* Zr2Nb2WRe in #12: DFT (PBEsol) average Nb-site bond length (6 nearest neighbors) 2.714 Å
* Li4YNbO6 in #5: DFT (PBEsol) average Nb-site bond length (6 nearest neighbors) 1.997 Å
* HfNbSiGeO8 in #8: DFT (PBE) average Nb-site bond length (6 nearest neighbors) 2.047 Å
* NbPt3S6Se2 in #10: PBE+D3(BJ) average Nb-site bond length (6 nearest neighbors) 2.476 Å
* TaWNbP3 in #8: r2SCAN meta-GGA average Nb-site bond length (6 nearest neighbors) 2.514 Å
* NbPtSe2Te2 in P2/m: PBE+D3(BJ) average Nb-site bond length (6 nearest neighbors) 2.727 Å
* Li4SbNbO6 in C2: DFT (PBE) average Nb-site bond length (6 nearest neighbors) 2.021 Å
* Sr2ZrNbO6 in #12: DFT (PBE) average Nb-site bond length (6 nearest neighbors) 2.032 Å
* TaNb3S7Te in #8: r²SCAN+D3(BJ) average Nb-site bond length (6 nearest neighbors) 2.529 Å
* ZrNb3O8 in #10: DFT (PBEsol) average Nb-site bond length (6 nearest neighbors) 2.048 Å